PBE0@PBE run on orthorhombic tridymite (SiO2) (space group C2221) finished: theoretical band gap Eg = 8.13 eV; vs experiment: SiO2 (amorphous, fused silica): band gap 9.0 eV (298 K)
PBE+D3(BJ) run on BiSbS3 (space group C2/m) (remark: doubtful: the gap is so narrow that the bands may be inverted) finished: conduction-band effective mass = 0.18 m_e
WC run on Al7Ni (space group I4/mmm), gallium atom occupying an aluminum lattice site (Ga(Al)) (next to 12 Al), 14.3% Ga finished: density of states within about 0.4 eV of the Fermi energy = 0.348 states/eV per atom
RPBE run on WMo3Te8 (space group Imm2), neutral W-on-Mo antisite (site 2 of 2), 24-atom cell finished: theoretical widest gap in the density of states around EF = 0.759 eV, theoretical energy gap between occupied and unoccupied states = 0.759 eV
DFT (PBEsol) run on GeSb2Se4(11-20) (space group R-3m), 5.8 Å film (remark: doubtful) finished: density of states within about 0.2 eV of the Fermi energy = 0.442 states/eV per atom
DFT (PBE) run on Au (space group Im-3m), (001) surface, 11.6 Å film finished: electron work function = 4.92 eV; vs experiment: Au (fcc, Fm-3m): work function 5.47 eV (single crystal, (001) face)
DFT (PBE) run on Ge3Si3N8 (space group P-6), aluminum atom occupying a germanium lattice site (Al(Ge)), 1 in 6 finished: unit cell dimension a = 7.931 Å, lattice constant c = 3.022 Å, average bond length at the dopant site (4 nearest neighbors) = 1.858 Å, change in average atomic volume = 0.253 %
PBE+D3(BJ) run on ZnSnAs2 (space group P-4m2), Au substituting for Zn, 1 in 8 finished: theoretical energy gap between occupied and unoccupied states = 0.000 eV
DFT (PBE) run on SnGeSi4N8 (space group Pm) finished: unit cell dimension a = 7.801 Å, b-axis lattice constant = 3.036 Å, lattice constant c = 7.950 Å
r2SCAN+D3(BJ) run on W2SSe3 (space group P3m1), molybdenum atom occupying a tungsten lattice site (Mo(W)) (next to 3 S and 3 Se), 1 in 8 finished: ΔE_sub = -0.33 eV
optB86b-vdW run on AlZn (space group R-3m), neutral aluminum antisite on the zinc site (Al(Zn)), 50-atom cell, Zn-rich (remark: doubtful: it includes the strain energy of another functional's geometry) finished: formation enthalpy = -0.03 eV
DFT (PBE) run on In2GaAl2P5 (space group R3m), (11-20) surface, 6.0 Å film finished: E_vac − E_CBM = 4.79 eV
PBEsol+D3(BJ) run on Mg2ZnCd3O6 (space group Cm) (remark: doubtful: it includes the strain energy of another functional's geometry) finished: energy relative to the composition-weighted average of Mg5ZnO6 and ZnCd5O6 in their P31m forms = -2.445 meV/atom
DFT (PBE) run on Sr3BaO2I4 (space group Cm) finished: conduction-band effective mass = 0.31 m_e
HSE06 hybrid DFT run on PbSnO2 (space group P4/nmm), neutral lead antisite on the tin site (Pb(Sn)), 32-atom cell finished: theoretical widest gap in the density of states around EF = 1.145 eV, theoretical energy gap between occupied and unoccupied states = 1.145 eV
revPBE run on NaBiO2 (space group C2/c), (001) surface, 4.8 Å film finished: VBM depth below vacuum = 4.45 eV